{"formula": "interstitial O at the asymmetric 33.6° grain boundary (-2 -13 5)/(-3 -3 2) (Σ33) in bcc Mo", "case": "site ranked 57 of 90 from the most stable by a learned potential, 0.72 solute atoms per nm²", "xc": "DFT (r2SCAN)", "remark": "not checked against measurements", "E_seg relative to the most stable site in bulk Mo (negative if bound) [eV]": -0.90}